DFT results

Crystal; Symmetry; System; Functional; Remark; Result
(11-20) InScNP surface; R3m, #160; 3.8 Å film; DFT (PBEsol); -; VBM depth below vacuum 5.34 eV
GaAlN2; P3m1; -; r2SCAN+rVV10; -; compression modulus 207 GPa
(100) anti-rutile Ti2N surface; -; 5.0 Å film; DFT-LDA; -; density of states N(E) averaged over approximately EF ± 0.2 eV 1.519 states/eV per atom
Li2ZnSi3; Cm, #8; arsenic atom occupying a silicon lattice site (AsSi) (next to 3 Li and 4 Si), 1 in 12; PET-OMAD-S (machine-learned potential); -; ΔE_sub 0.17 eV
Lu3ScAu4Sn4; P-43m; -; HSE06 hybrid DFT; doubtful: it includes the strain energy of another functional's geometry; formation energy referenced to the F-43m phases of ScAuSn and LuAuSn 0.658 meV/atom
Hf4TiCN4; Cm, #8; neutral hafnium monovacancy (VHf) (site 4 of 4), 30-atom cell; DFT (PBEsol); doubtful: the average over energy may be far from the value at the Fermi level itself, and can even change the other way; density of states N(E) averaged over approximately EF ± 0.4 eV 0.264 states/eV per atom
Ga6P3As2Sb; P3m1, #156; -; WC; doubtful: it includes the strain energy of another functional's geometry; formation energy from the elements -0.28 eV per atom
(110) TaVRu2 surface; P4/mmm, #123; 10.3 Å film; r2SCAN meta-GGA; -; "average nearest-neighbour interatomic distance 2.569 Å; slab thickness d between the centres of the outermost atoms 8.493 Å; minimum distance between any two atoms 2.452 Å"